## Fe2CoPd (Cmmm, #65), +0.5% biaxial strain in the (001) plane
PBEsol results
lattice parameter a: 5.604 angstrom
lattice constant b: 12.86 angstrom
c lattice constant: 2.703 angstrom
D_calc: 9.449 g/cm3
average nearest-neighbor distance ⟨dNN⟩: 2.434 angstrom
minimum first-shell distance around Pd: 2.603 angstrom

## Cr3Ge (Pm-3n)
r2SCAN results
lattice parameter a: 4.539 angstrom
D_calc: 8.119 g/cm3
average nearest-neighbor distance ⟨dNN⟩: 2.336 angstrom
expt.: a = 4.61 Å (cubic), density 7.28 g/cm³ (cubic)